Calculated properties

compound & symmetry & case & method & result \\
\hline
C$_6$H$_6$S$_6$ & P2$_1$/c, #14 & under 1.5 GPa pressure & vdW-DF-cx & directionally averaged hole effective mass (harmonic mean) 4.350 m_0 \\
NaTiS2 & P-3m1 & - & r2SCAN & Debye temperature (elastic) 470.2 K \\
CuAgAl$_2$S$_3$Te & Cm, #8 & - & HSE06 & volume 21.9 Å³/atom \\
RuCrSb$_2$ & Pmc2$_1$, #26 & - & r2SCAN & volume 19.4 Å³/atom \\